Calculated properties

Zn3AuTi4 in Im-3m | DFT-PBE | cell volume per atom: 16.1 Å^3/atom
NpCdF6 in Fm-3m | DFT-r2SCAN | cell volume per atom: 21.1 Å^3/atom